Computed values

r2SCAN+rVV10 and r2SCAN predicts that Sr₂ZnBiSb in Cmc2₁, no. 36 has a strongest infrared line of 140 cm-1, a strongest infrared line's intensity of 298 km/mol, a total infrared intensity of 908 km/mol and a highest polar longitudinal frequency of 169 cm-1.

r2SCAN+U and HSE06 gives MgMnF4 in C2/c a strongest infrared line of 395 cm-1, a strongest infrared line's intensity of 330 km/mol, a total infrared intensity of 1577 km/mol and a highest polar longitudinal frequency of 581 cm-1.

r2SCAN+rVV10 and HSE06 gives MgMnSe₂ in P4̄m2, no. 115 a strongest infrared line of 275 cm-1, a strongest infrared line's intensity of 359 km/mol, a total infrared intensity of 908 km/mol and a highest polar longitudinal frequency of 340 cm-1.

r2SCAN+rVV10 and r2SCAN gives C4H2N5O6Rb in Pc a strongest infrared line of 2866 cm-1, a strongest infrared line's intensity of 2379 km/mol, a total infrared intensity of 11646 km/mol and a highest polar longitudinal frequency of 3254 cm-1.

DFT-r2SCAN gives diopside (CaMgSi2O6) in C2/c a strongest infrared line of 861 cm-1, a strongest infrared line's intensity of 1066 km/mol, a total infrared intensity of 6940 km/mol and a highest polar longitudinal frequency of 1136 cm-1.

DFT-r2SCAN predicts that Li₂AgSb in F4̄3m, no. 216 has a strongest infrared line of 193 cm-1, a strongest infrared line's intensity of 1413 km/mol, a total infrared intensity of 1631 km/mol and a highest polar longitudinal frequency of 305 cm-1.

r2SCAN+rVV10 and r2SCAN predicts that LiBaP in P6₃/mmc, no. 194 has a strongest infrared line of 357 cm-1, a strongest infrared line's intensity of 545 km/mol, a total infrared intensity of 1661 km/mol and a highest polar longitudinal frequency of 398 cm-1.

DFT-r2SCAN predicts that K₃ReO₂(CN)₄ in P1̄, no. 2 has a strongest infrared line of 762 cm-1, a strongest infrared line's intensity of 966 km/mol, a total infrared intensity of 2706 km/mol and a highest polar longitudinal frequency of 2167 cm-1.